Task: estimate the r²SCAN result for a substitutional Tc impurity at the Ga site in CuAu-I ordered GaInAs₂ in P-4m2 (spin state with total moment 1 μB for defect charge +1 and 0 μB for defect charge 0) (remark: such values missed their lab check).
Answer: 0 K emission peak width (FWHM) for capture of a VBM hole by the 0 charge state 0.09 eV

Task: estimate the DD-r²SCAN result for a substitutional Ni impurity at the In site in bixbyite In₂O₃ in Ia-3 (In site surrounded by 6 O atoms averaging 2.18 Å away, m_tot(q = +1) = 0 μB, m_tot(q = 0) = 1 μB) (remark: a lower electronic state was found; such values missed their lab check).
Answer: free-to-bound emission linewidth at 0 K (electron capture in charge state +1) 0.50 eV

Task: estimate the HSE result for a pair made of a Ge vacancy and a H interstitial in Ge (spin state with total moment 1 μB for defect charge 0 and 0 μB for defect charge -1) (remark: the spin is unsure; such values missed their lab check).
Answer: free-to-bound emission linewidth at 0 K (electron capture in charge state 0) 0.09 eV and 0 K emission peak width (FWHM) for capture of a VBM hole by the -1 charge state 0.05 eV

Task: estimate the HSE result for a substitutional Cl impurity at the C site in 4H-SiC (at the h site of C, total magnetic moment 0 μ_B for q = +1 and 1 μ_B for q = 0) (remark: the spin is unsure; a lower electronic state was found; such values missed their lab check).
Answer: 0 K emission peak width (FWHM) for capture of a VBM hole by the 0 charge state 0.45 eV

Task: estimate the HSE result for a pair made of a substitutional Au dopant and a substitutional In dopant in Si (spin state with total moment 1 μB for defect charge -1 and 0 μB for defect charge -2) (remark: such values missed their lab check).
Answer: 0 K emission peak width (FWHM) for capture of a VBM hole by the -2 charge state 0.10 eV

Q: What does DD-r²SCAN give for As on Hf's site in monoclinic HfO2 in P21/c (net spin 0 μB at charge +1 and 1 μB at charge 0) (remark: one charge is never the lowest (negative U); the host also self-traps holes; such values missed their lab check)?
A: The 0 K emission peak width (FWHM) for capture of a VBM hole by the 0 charge state is 0.49 eV.

Task: estimate the HSE result for a pair made of a substitutional C impurity at the Si site and a H interstitial in β-Si₃N₄ (net magnetization 1 μB (q = 0), 0 μB (q = -1), metastable geometry for q = -1) (remark: one charge is never the lowest (negative U); it has rearranged away from the named sites; such values missed their lab check).
Answer: 0 K emission peak width (FWHM) for capture of a VBM hole by the -1 charge state 0.88 eV

Task: estimate the DD-r²SCAN result for a substitutional Cu impurity at the Ga site in GaN (spin state with total moment 2 μB for defect charge 0 and 1 μB for defect charge -1) (remark: such values missed their lab check).
Answer: free-to-bound emission linewidth at 0 K (electron capture in charge state 0) 0.39 eV and 0 K emission peak width (FWHM) for capture of a VBM hole by the -1 charge state 0.36 eV